ωB97X-D3(BJ) predicts that the transition state for the gas-phase ligand-exchange reaction Ti(CH3)Cl3 + BH3 → TiHCl3 + BH2CH3 (singlet path) has a breaking Ti–C bond length of 2.04 Å, a breaking-bond Ti-C MBO of 1.14, a breaking B–H bond length of 1.20 Å, a breaking-bond B-H MBO of 0.92, a Ti···H separation in the nascent bond of 2.71 Å and a Mayer bond order (MBO) of the Ti–H bond being formed of 0.05. PBE0-D3(BJ) gives gaseous Ti(CF3)(OMe)3 a Ti-C bond length (central atom to ligand) of 2.158 Å, a Ti-O bond length (central atom to ligand) of 1.764 Å, a q_IAO of the central Ti of 1.39 e and a Q_Bader of the central Ti of 2.22 e. ωB97X-D3(BJ) gives gaseous Ti(vinyl)(OMe)3⁻ (doublet, anion of: trimethoxo(vinyl)titanium) a distance between the central Ti atom and a coordinating C atom of 2.149 Å, a minimum center–ligand bond length r(Ti–O) of 1.895 Å, a longest center-to-ligand Ti–O distance of 1.920 Å, a smallest C–Ti–O bond angle of 104 °, a largest angle subtended at Ti by C and O of 107 ° and a narrowest O–Ti–O angle of 107 °. PBE0-D3(BJ) gives gaseous Ti(CH2SiMe3)Cl3 a Ti-C bond length (central atom to ligand) of 1.994 Å, a Ti-Cl bond length (central atom to ligand) of 2.184 Å, a q_IAO of the central Ti of 1.24 e and a Q_Bader of the central Ti of 2.01 e. ωB97X-D3(BJ) gives gaseous TiEtCl2⁺ (singlet, cation of: dichloro(ethyl)titanium) a distance between the central Ti atom and a coordinating C atom of 1.976 Å, a distance between the central Ti atom and a coordinating Cl atom of 2.127 Å, a smallest C–Ti–Cl bond angle of 110 °, a largest angle subtended at Ti by C and Cl of 111 ° and a bond angle ∠(Cl–Ti–Cl) of 121 °. ωB97X-D3(BJ) gives the gas-phase ligand exchange Ti(N(CH3)2)4 + Al(CH3)3 → Ti(N(CH3)2)3(CH3) + Al(N(CH3)2)(CH3)2 an interatomic distance R(Ti-C) of the newly created bond in the first product of 2.11 Å, a Ti-C Mayer BO (bond formed, product 1) of 1.11, a q_Hirshfeld(Ti) in product 1 of 0.49 e, a distance between the newly bonded Al and N atoms in the second product of 1.78 Å, a Mayer bond order between the newly bonded Al and N atoms in the second product of 1.14 and a Hirshfeld charge on Al in the second product of 0.57 e. ωB97X-D3(BJ) predicts that the transition state of the gas-phase silylation Ti(N(CH3)2)3Cp + SiH4 → Ti(N(CH3)2)3(SiH3) + CpH (singlet path) has a breaking Ti–C bond length of 2.44 Å, a breaking-bond Ti-C MBO of 0.73, a breaking H–Si bond length of 2.07 Å, a breaking-bond H-Si MBO of 0.27, a Ti···Si separation in the nascent bond of 2.69 Å and a Mayer bond order (MBO) of the Ti–Si bond being formed of 0.60. ωB97X-D3(BJ) predicts that gaseous Ti(iPr)(OMe)3 (name: isopropyltrimethoxotitanium) has a distance between the central Ti atom and a coordinating C atom of 2.072 Å, a distance between the central Ti atom and a coordinating O atom of 1.790 Å, a smallest C–Ti–O bond angle of 104 °, a largest angle subtended at Ti by C and O of 105 ° and a bond angle ∠(O–Ti–O) of 114 °. PBE0-D3(BJ) gives gaseous Ti(iBu)4 a Ti-C bond length (central atom to ligand) of 2.074 Å, a q_IAO of the central Ti of 1.38 e and a Q_Bader of the central Ti of 1.92 e. ωB97X-D3(BJ) predicts that the bimolecular gas-phase exchange TiI4 + Zn(C2H5)2 → Ti(C2H5)I3 + Zn(C2H5)I has an interatomic distance R(Ti-C) of the newly created bond in the first product of 2.01 Å, a Ti-C Mayer BO (bond formed, product 1) of 1.17, a q_Hirshfeld(Ti) in product 1 of 0.27 e, a distance between the newly bonded Zn and I atoms in the second product of 2.42 Å, a Mayer bond order between the newly bonded Zn and I atoms in the second product of 1.10 and a Hirshfeld charge on Zn in the second product of 0.45 e. ωB97X-D3(BJ) predicts that gaseous Ti(CF3)(OMe)3⁻ (doublet, anion of: trimethoxo(trifluoromethyl)titanium) has a distance between the central Ti atom and a coordinating C atom of 2.231 Å, a minimum center–ligand bond length r(Ti–O) of 1.879 Å, a longest center-to-ligand Ti–O distance of 1.908 Å, a smallest C–Ti–O bond angle of 103 °, a largest angle subtended at Ti by C and O of 105 ° and a narrowest O–Ti–O angle of 109 °. ωB97X-D3(BJ) gives gaseous TiMe (name: methyltitanium) a R_Ti–C of 2.131 Å. PBE0-D3(BJ) gives gaseous Ti(iPr)(NMe2)3 a Ti-C bond length (central atom to ligand) of 2.124 Å, a Ti-N bond length (central atom to ligand) of 1.893 Å, a q_IAO of the central Ti of 1.31 e and a Q_Bader of the central Ti of 2.05 e. ωB97X-D3(BJ) predicts that the product complex of the gas-phase silylation TiCpCl3 + SiH4 → Ti(SiH3)Cl3 + CpH (singlet) has a titanium–carbon distance for the bond that the reaction cleaves of 2.84 Å, a Mayer bond order (MBO) of the Ti–C bond cleaved during the reaction of 0.28, a hydrogen–silicon distance for the bond that the reaction cleaves of 5.79 Å, a Mayer bond order (MBO) of the H–Si bond cleaved during the reaction of 0.00, a r(Ti–Si) for the bond made in the reaction of 2.50 Å and a bond order (Mayer) of the Ti–Si bond formed on going from reactants to products of 0.97.